Simulation summary

Formula; Symmetry; System; Method; Remark; Result
zinc blende InP; -; P vacancy (V_P), charge state +1; r2SCAN; "such values missed their lab check, which had only other elements; one k-point can split like atoms by about 0.3 eV"; "initial-state In 3d binding-energy shift from the perfect crystal (mean over 2 atoms 2.1 Å from the defect's centre) 0.67 eV; initial-state In 3d binding-energy shift from the perfect crystal (one atom 2.8 Å from the defect's centre) 0.87 eV; initial-state In 3d binding-energy shift from the perfect crystal (one atom 2.9 Å from the defect's centre) 0.90 eV; initial-state P 2p binding-energy shift from the perfect crystal (mean over 2 atoms 4.0 Å from the defect's centre) 0.30 eV; initial-state P 2p binding-energy shift from the perfect crystal (mean over 4 atoms 4.1 Å from the defect's centre) 0.15 eV; initial-state P 2p binding-energy shift from the perfect crystal (mean over 2 atoms 4.2 Å from the defect's centre, the lower in value of 2 sorts there) 0.36 eV"
NiSi; Pnma; He trapped at a vacancy of Ni, He next to 6 Si and 4 Ni; r²SCAN+rVV10 on rescaled r²SCAN geometries; not checked against measurements; "binding energy of interstitial He to the vacancy (positive if they attract, without zero-point energy) 1.76 eV; binding energy of interstitial He to the vacancy (positive if they attract, with zero-point energy from r2SCAN) 1.79 eV"
amorphous Si3N4 with 4.3 NH2 and 4.3 NH per 100 Å² of surface; -; butylsilane adsorbed, supercell area of 1.16 nm²; transition-state theory on ωB97M-V//r²SCAN+rVV10; "not checked against measurements; one patch of a glass that a learned potential made; the slab has a lower form"; "Arrhenius activation energy of molecular desorption (250 °C) 0.66 eV; log10 of the rate constant of molecular desorption in s⁻¹ (150 °C) 9.5; log10 of the rate constant of molecular desorption in s⁻¹ (250 °C) 11.0; log10 of the rate constant of molecular desorption in s⁻¹ (350 °C) 12.0; log10 of the rate constant of molecular desorption in s⁻¹ (450 °C) 12.7"
the aqueous cleavage of the Si-N bond of SiF3-NHSiH3 (a cluster model of silicon nitride) by HCl; -; 3 further explicit waters, etchant at 1 mol/L, its parts already together, associative path; ωB97M-V/SMD//B3LYP-D4; "this method missed its lab check; ωB97M-V's Si-N barriers are far below those from measured etch rates"; "gas-phase electronic part of the Gibbs energy barrier at 25 °C 144.6 kJ/mol; continuum solvation part of the Gibbs energy barrier at 25 °C -57.2 kJ/mol; zero-point part of the Gibbs energy barrier at 25 °C -12.7 kJ/mol; thermal enthalpy part of the Gibbs energy barrier at 25 °C 5.9 kJ/mol; entropic (-TΔS) part of the Gibbs energy barrier at 25 °C -16.8 kJ/mol"